Computed values

compound & symmetry & expt. & method & result \\
\hline
FeGa2Sn & Pnma, No. 62 & - & DFT-r2SCAN & ρ 7.79 g/cc; formation energy with respect to competing phases 154 meV atom⁻¹; E_coh 3.33 eV per atom; density of states at the Fermi level 0.22 per eV per atom \\
Ba2RuO3N & Immm, No. 71 & - & DFT-r2SCAN & ρ 6.86 g/cc; formation energy with respect to competing phases 100 meV atom⁻¹; E_coh 5.22 eV per atom; density of states at the Fermi level 0.29 per eV per atom \\
In5C3 & P-3m1 & - & DFT-r2SCAN & ρ 5.53 g/cc; E_coh 4.26 eV per atom; density of states at the Fermi level 0.31 per eV per atom \\
LiV2Mn6Ru16Al6Si & Fm-3m & - & DFT-r2SCAN & ρ 8.96 g/cc; formation energy with respect to competing phases 22 meV atom⁻¹; E_coh 5.40 eV per atom; density of states at the Fermi level 0.20 per eV per atom \\
SrZn2AsP & I4mm, No. 107 & - & DFT-r2SCAN & ρ 5.16 g/cc; formation energy with respect to competing phases 86 meV atom⁻¹; E_coh 2.94 eV per atom \\
Zn9Be2Mn2As2Te10 & P3m1, No. 156 & - & r2SCAN+rVV10 & ρ 5.56 g/cc; formation energy with respect to competing phases 47 meV atom⁻¹; E_coh 2.89 eV per atom \\
MnTlAs & P4/nmm, No. 129 & - & DFT-r2SCAN & ρ 7.52 g/cc; formation energy with respect to competing phases -11 meV atom⁻¹; E_coh 3.04 eV per atom; density of states at the Fermi level 0.09 per eV per atom \\
gallium niobate & C2/m, No. 12 & - & DFT-r2SCAN & ρ 5.04 g/cc; formation energy with respect to competing phases -11 meV atom⁻¹; E_coh 6.00 eV per atom \\
Bi2O3 & P3 & Bi2O3 (P21/c): cohesive energy 3.61 eV per atom (heats of formation); Bi2O3 (α (bismite), P21/c): density 9.371 g/cm³ (298 K, X-ray density) & DFT-r2SCAN & ρ 7.56 g/cc; formation energy with respect to competing phases 132 meV atom⁻¹; E_coh 3.77 eV per atom \\
Rb4NaGeO3(NH)(NH2) & C2/c, No. 15 & - & DFT-r2SCAN & ρ 3.61 g/cc; formation energy with respect to competing phases 11 meV atom⁻¹; E_coh 3.42 eV per atom \\
Na4CuNi2MnF12 & Cc, No. 9 & - & DFT-r2SCAN & ρ 3.87 g/cc; formation energy with respect to competing phases 30 meV atom⁻¹; E_coh 4.15 eV per atom \\
Y2CoSe2F4 & P-1, No. 2 & - & r2SCAN+rVV10 & ρ 5.32 g/cc; formation energy with respect to competing phases 67 meV atom⁻¹; E_coh 5.61 eV per atom; density of states at the Fermi level 0.07 per eV per atom \\
MgNi5As4 & I4/mmm, No. 139 & - & r2SCAN+rVV10 & ρ 7.12 g/cc; formation energy with respect to competing phases 211 meV atom⁻¹; E_coh 4.04 eV per atom; density of states at the Fermi level 0.56 per eV per atom \\
Ni5GeO4(BO3)2 & Pnma, No. 62 & - & r2SCAN+U & ρ 5.46 g/cc; formation energy with respect to competing phases -25 meV atom⁻¹ \\
ZnRu2O5 & C2/c, No. 15 & - & DFT-r2SCAN & ρ 6.68 g/cc; formation energy with respect to competing phases 152 meV atom⁻¹; E_coh 4.69 eV per atom; density of states at the Fermi level 0.27 per eV per atom \\
Y3MnC4 & Immm, No. 71 & - & DFT-r2SCAN & ρ 5.47 g/cc; formation energy with respect to competing phases 94 meV atom⁻¹; E_coh 6.11 eV per atom; density of states at the Fermi level 0.40 per eV per atom \\